| formula | symmetry | case | theory | remark | result | expt. |
|---|---|---|---|---|---|---|
| BaCa2SeO6 | R-3 | +1% biaxial strain in the (0001) plane | PET-OMat-S (machine-learned potential) | - | minimum optical phonon frequency ω<sub>min</sub> at the Γ point (imaginary modes negative) 43.49 cm^-1 | - |
| Li2TlGaS4 | I-4 | - | GGA-PBEsol | - | single-crystal elastic constant C33 58.69 GPa; single-crystal elastic constant C44 26.53 GPa; ν<sub>H</sub> 0.313; polycrystalline P-wave velocity 3.988 km s⁻¹; transverse sound velocity v<sub>t</sub> of the polycrystalline aggregate 2.080 km s⁻¹; Θ<sub>D</sub> (elastic) 249.3 K | - |
| alpha-AuO<sub>2</sub>F<sub>6</sub> | - | P = 3 GPa | r²SCAN+D3(BJ) | - | maximum first-shell bond length around oxygen 1.134 Å; ΔV/V<sub>0</sub> -10.13 % | - |
| RhCu4 | I4/mmm | - | GGA-PBEsol | - | enthalpy of formation 0.1 eV atom⁻¹ | - |
| RuAl<sub>5</sub> | P-3m1, No. 164 | - | GGA-PBEsol | - | bulk modulus 106 GPa | - |
| Ba<sub>2</sub>Zn<sub>3</sub>Sn | Pmm2, No. 25 | - | GGA-PBEsol | - | density of states within about 0.2 eV of the Fermi energy 0.698 states/eV per atom; Hill shear modulus 17.55 GPa; E<sub>VRH</sub> 45.33 GPa; directionally averaged bare plasma frequency 2.931 eV; orientationally averaged ρλ figure of merit 26.75 10⁻¹⁶ Ω m²; ν<sub>H</sub> 0.292 | - |
| Ni<sub>5</sub>AuSn<sub>6</sub> | R-3, No. 148 | - | LDA | - | V/N 17 Å³/atom | - |
| MgZn<sub>2</sub>S<sub>2</sub>Se | Imm2, No. 44 | - | GGA-PBEsol | - | minimum optical phonon frequency ω<sub>min</sub> at the Γ point (imaginary modes negative) 70.32 cm^-1; average high-frequency dielectric constant 5.703; average κ<sub>L</sub> at 300 K 12.60 W/mK; average κ<sub>L</sub> at 300 K (isotopically pure) 13.17 W/mK; directionally averaged long-wavelength refractive index 2.388 | - |
| Cs<sub>4</sub>H<sub>4</sub>S<sub>2</sub>TeSe | Cm, No. 8 | - | GGA-PBEsol | - | highest Γ-point phonon frequency of the simulation cell 2567 cm^-1; excess enthalpy over a mechanical mixture of Pm Cs<sub>2</sub>H<sub>2</sub>SSe and Pm Cs<sub>2</sub>H<sub>2</sub>STe 1.381 meV per atom | - |
| LuZn<sub>3</sub>InO<sub>6</sub> | R3m, No. 160 | - | GGA-PBEsol | - | Θ<sub>D</sub> (elastic) 366.7 K | - |
| YPd<sub>6</sub>Ga | P4/mmm, No. 123 | - | GGA-PBEsol | without LO-TO splitting | highest optical phonon frequency at Γ 215 cm^-1 | - |
| W5Pt | Cmmm | - | GGA-PBEsol | - | density of states within about 0.2 eV of the Fermi energy 0.878 states/eV per atom; Hill shear modulus 85.30 GPa; E<sub>VRH</sub> 234.8 GPa; ν<sub>H</sub> 0.376; polycrystalline P-wave velocity 4.663 km s⁻¹; transverse sound velocity v<sub>t</sub> of the polycrystalline aggregate 2.078 km s⁻¹ | - |
| InGa<sub>3</sub>P<sub>2</sub>Sb<sub>2</sub> | Pm, No. 6 | uniaxial strain ε = -4.5% along [100] | HSE | without LO-TO splitting | highest optical phonon frequency at Γ 363 cm^-1 | - |
| CdCuAg4 | C2/m | - | r²SCAN | - | enthalpy of formation 0.0 eV atom⁻¹ | - |
| TiCoCuAl | Pmmm, No. 47 | - | PET-OMat-S (machine-learned potential) | - | minimum optical phonon frequency ω<sub>min</sub> at the Γ point (imaginary modes negative) 94.56 cm^-1 | - |
| CoAsS | P213 | - | r²SCAN | - | calculated energy gap 1.1 eV | CoAsS (cobaltite, Pca21): band gap 0.5 eV |
| Sr<sub>3</sub>CdS<sub>4</sub> | Pm-3m, No. 221 | - | mBEEF | doubtful | directionally averaged hole effective mass (harmonic mean) 0.776 m_0 | - |
| Sb2Ga2PAs3 | Pmm2 | - | GGA-PBEsol | - | minimum optical phonon frequency ω<sub>min</sub> at the Γ point (imaginary modes negative) -68.90 cm^-1 | - |
| BaCa<sub>4</sub>Cd | P4/mmm, No. 123 | (001) biaxial strain, ε = +1.5% | HSEsol | - | minimum optical phonon frequency ω<sub>min</sub> at the Γ point (imaginary modes negative) 41.58 cm^-1 | - |
| Li<sub>2</sub>CdSnS<sub>4</sub> | I-42m, No. 121 | (001) biaxial strain, ε = -3% | r²SCAN | - | low-frequency dielectric constant 8 | - |
| MgY<sub>2</sub>Al<sub>7</sub> | P-4m2, No. 115 | - | HSE | doubtful | density of states within about 0.2 eV of the Fermi energy 0.363 states/eV per atom | - |
| Sc<sub>2</sub>Zr<sub>2</sub>CoNiZn<sub>2</sub> | I4mm, No. 107 | P = 8 GPa | r²SCAN | - | ΔV/V<sub>0</sub> -6.309 % | - |
| V<sub>6</sub>InSb | Pm-3, No. 200 | - | HSEsol+SOC | - | density of states within about 0.2 eV of the Fermi energy 0.847 states/eV per atom | - |
| BaCu2SiS3Se | P1 | - | AK13 | - | electron effective mass 0.65 m_0 | - |
| RbMgSbI<sub>6</sub> | P312, No. 149 | P = 8 GPa | HSE | - | V/N 34 Å³/atom | - |
| FeCo<sub>4</sub> | I4/m, No. 87 | - | GGA-PBEsol | - | minimum optical phonon frequency ω<sub>min</sub> at the Γ point (imaginary modes negative) 188.9 cm^-1 | - |
| Na2ZnSnSTe3 | Cm | - | HSE | - | enthalpy of formation -0.7 eV atom⁻¹ | - |
| Y2GeS | R-3m | - | r²SCAN | without LO-TO splitting | highest optical phonon frequency at Γ 244 cm^-1 | - |
| HfZnNiAl | F-43m | - | MS-PBEl | - | V/N 15 Å³/atom | - |
| ScMg<sub>2</sub>Sb | P4/mmm, No. 123 | - | GGA-PBEsol | without LO-TO splitting | highest optical phonon frequency at Γ 268 cm^-1 | - |
| Li<sub>4</sub>SSe | P4/mmm, No. 123 | - | r²SCAN | - | electron effective mass 0.37 m_0 | - |
| Nb<sub>4</sub>Ta<sub>4</sub>SiGe<sub>3</sub> | Amm2, No. 38 | - | GGA-PBEsol | - | enthalpy of formation -0.4 eV atom⁻¹ | - |